First-principles data

β-Si3N4, Pd_Si defect, charge +1, spin 1/2, about Cs symmetry, nucleus: N with 3 Si at 1.73 to 1.74 Å, 4.51 Å from the atom with the most spin, mean of 2 alike by DD-PBE0 on HSE06 geometries -> isotropic ¹⁴N hyperfine coupling a 3.98 MHz, axial ¹⁴N hyperfine coupling b (A∥ = a + 2b) 2.00 MHz, quadrupole coupling eQVzz/h of ¹⁴N -2.14 MHz, net spin on the atom (in its Voronoi cell) 0.035 electrons
reaction SiH3Cl* → SiH3* + Cl* on Si-terminated PtSi(011) (axes b < a < c) precovered with 6.3 Cl per nm², supercell area of 1.58 nm² by rev-vdW-DF2 (remark: this method missed its lab check on clean surfaces' barriers; the surface itself rearranges) -> activation barrier from the adsorbed reactant 1.87 eV, energy of the transition state relative to the gas-phase reactant 1.61 eV, energy of the transition state less that on the clean surface, both relative to the gas 1.49 eV
SrF2(111) slab, reaction Sr* + 2 F* + 2 Ga(NMe2)3(g) → Sr vacancy + Sr(NMe2)2(g) + 2 GaF(NMe2)2(g) at a top Sr atom (originally bonded to 7 F), 1.29 nm² supercell by r2SCAN+rVV10 (remark: this method missed its lab check on which materials etch) -> overall reaction energy per atom removed 8.71 eV
the aqueous oxidation of the Si-Si bond of SiH-Si under the dimer of a nine-atom cage cut from Si(100) and capped with H (a cluster model of silicon) by peracetic acid, 3 further explicit waters, etchant at 1 mol/L, multistep oxidation by PBE0-D3(BJ)/SMD//B3LYP-D4 (remark: this method missed its lab check) -> Gibbs energy of the reactant complex relative to the separated reactants (25 °C) 19.8 kJ/mol, Gibbs energy of the intermediate relative to the separated reactants (with the bond whole, 25 °C) 79.2 kJ/mol, Gibbs energy of the second transition state relative to the separated reactants (Si-O forms, Si-Si breaks and O-O breaks, 25 °C) 95.4 kJ/mol, Gibbs energy of the product complex relative to the separated reactants (25 °C) -431.9 kJ/mol
gas-phase ligand-exchange reaction RuF5 + Al(CH3)2Cl → RuClF4 + Al(CH3)2F by r2SCAN-D4//ωB97X-D3(BJ) (remark: not checked against measurements) -> reaction enthalpy at 298 K -80.4 kJ/mol
Ir(211) step surface with an atomic N adlayer, 5.5 × 10¹⁴ N atoms/cm² by BEEF-vdW on rescaled rev-vdW-DF2 geometries (remark: the same calculation in rev-vdW-DF2 missed its lab check on pure metals; metastable, as a structure with two adatoms bonded lies lower) -> mean adsorption energy per N atom (N taken from gaseous NH3 minus 3/2 H2, negative if exothermic) 0.74 eV
Zn2SnO4 (space group P4122), As on Sn's site by HSE06 + a hydrogenic model with r2SCAN's band mass (remark: the host's gap may be too narrow; this method missed its lab check) -> transition level above valence band (+1/0) 3.28 eV, transition level below conduction band (+1/0) 0.03 eV
adsorbate-free Cu(111), surface Cu atom (bonded to 9 Cu, and to Sb of the adsorbate; level with the adsorbate-free surface's top heavy atom; one of 2 alike) beside intact adsorbed Sb(NMe2)3, adsorbed at a surface density of 1.14 × 10¹⁴ per cm² by PBEsol ΔSCF on r2SCAN+rVV10 geometries (remark: its lab check passed, but had no case like this) -> core-level Cu 2p3/2 binding energy (from the Fermi level, calibrated to one measured line) 932.78 eV, core-level Cu 2p3/2 binding-energy shift (relative to the substrate's own line) -0.03 eV
GeS2 (amorphous), reaction S-S + NH3 → S-NH2 + H-S of one molecule with one S-S bond, bond length 2.06 Å at one typical site, S under attack bonded to 1 S and 1 Ge, leaving S to 1 S and 1 Ge, inclined 94° to the bond by r2SCAN on r2SCAN+rVV10 geometries (remark: not checked against measurements; a learned potential made the glass; other bonds change too; includes a lasting rearrangement of the glass) -> energy of the molecule beside the bond before it reacts (relative to the free gas and the empty glass) -0.09 eV
SnS2 monolayer capped by PtSSe (S-Pt-Se from the bottom), with the cap layer shifted 5/6 of the long in-plane cell diagonal from AbC CbA stacking, bottom-up stacking notation with anions in capitals, lattice-matched by strain, the AbC AcB registry lies at 1/3 by r2SCAN+rVV10 (remark: not checked against measurements) -> energy relative to AbC AcB stacking 52.77 meV per unit cell, interlayer spacing between the facing atomic planes 3.410 Å, electrostatic potential step (vacuum above minus below) 638.1 mV
single adatom of Co on Al(111) with one quarter of its top-layer sites taken by Ge by r2SCAN+rVV10 (remark: this method missed its lab check on metal adatoms; the adatom is metastable, as it's lower once it enters or rearranges the surface; functionals disagree on its spin; the added element's arrangement is assumed) -> adsorption energy from the free atom (negative if bound) -3.273 eV
amorphous In-Zn-O with In:Zn = 2:1, In atom (bonded to 6 O; to 5 O without the defect; 2.70 Å from the defect) at interstitial H (charge +1; as a hydroxyl; nearest metals Zn at 2.3 Å, In at 2.6 Å, In at 2.7 Å, In at 2.7 Å and In at 2.8 Å) by r²SCAN (remark: not checked against measurements; a learned potential made the glass; the structure isn't a minimum in HSE06; without the cell's charged background, about 0.2 eV higher per unit of positive charge; with the core hole its sign may differ) -> initial-state In 1s binding-energy shift (relative to its element's mean in the defect-free film) 0.07 eV, initial-state In 1s binding-energy shift (relative to the same atom without the defect) 0.01 eV